Computed values

crystal; symmetry; system; method; d(Ga–As) of the most stretched bond at shear strain γ = 17.5% [Å]; d(Ga–As) of the most stretched bond at shear strain γ = 21% [Å]; d(Ga–As) of the most stretched bond at shear strain γ = 24.5% [Å]; d(Ga–As) of the most stretched bond at shear strain γ = 28% [Å]; d(Ga–As) of the most stretched bond at shear strain γ = 31.5% [Å]; d(Ga–As) of the most stretched bond at shear strain γ = 35% [Å]
GaAs; F-43m; under a constant hydrostatic tension of 2 GPa, in shear on (111) along [11-2], other stresses relaxed, stress and strain counted from the hydrostatic state; r2SCAN meta-GGA; 2.509; 2.521; 2.534; 2.548; 2.559; 2.571